Computed values

LaMg12 [I4/mmm] by DFT (r2SCAN) → n(La 5d) per atom summed over filled states 3.2, La 5d-band center vs. E_F (occupied states) -1.20 eV, n(La 4f) per atom summed over filled states 0.1, La 4f-band center vs. E_F (occupied states) -0.89 eV
MgCrSi2O6 [C2/c] by r2SCAN+U shifted to the HSE06 gap → direct absorption edge (α = 1 μm⁻¹) 3.85 eV, theoretical absorption onset energy minus bandgap 0.23 eV, direct absorption edge (α = 10 μm⁻¹) 7.09 eV, linear absorption coefficient (direct transitions, 589 nm) 0.00 per μm, photovoltaic efficiency limit of a 0.5 μm film from direct optical transitions 0.2 %
HgMn3O7 [R-3] by r2SCAN+U shifted to the HSE06 gap → refractive index at 589 nm (E ⊥ c) 2.60, refractive index along the c axis at 589 nm 2.34
Ba2CuAg3Sb4 [P-4m2] by r2SCAN+rVV10 → avg. Bader vol. (Ba) 27.4 Å^3, avg. Bader vol. (Cu) 17.5 Å^3, avg. Bader vol. (Ag) 22.2 Å^3, avg. Bader vol. (Sb) 30.3 Å^3
CsTl2MgCl5 [Immm] by r2SCAN + spin-orbit coupling → valence-band spin splitting 0.00 meV, linear-in-k valence-band spin-splitting parameter 0.00 eV Å, spin-orbit-induced spin splitting in the conduction band 0.00 meV, spin-splitting parameter α of the conduction band 0.00 eV Å
C26H28O2S4 [P-1] by r2SCAN + spin-orbit coupling → valence-band spin splitting 0.00 meV, linear-in-k valence-band spin-splitting parameter 0.00 eV Å, spin-orbit-induced spin splitting in the conduction band 0.00 meV, spin-splitting parameter α of the conduction band 0.00 eV Å
Ti3PdN [Cmcm] by DFT (r2SCAN) → n(Ti 3d) per atom summed over filled states 2.7, Ti 3d-band center vs. E_F (occupied states) -2.08 eV, n(Pd 4d) per atom summed over filled states 9.2, Pd 4d-band center vs. E_F (occupied states) -3.99 eV, n(N 2p) per atom summed over filled states 4.2, N 2p-band center vs. E_F (occupied states) -5.37 eV
CuAgAu2 [P4/mmm] by DFT (r2SCAN) → Fermi-level density of states g(E_F) in the presence of SOC 0.27 per eV per atom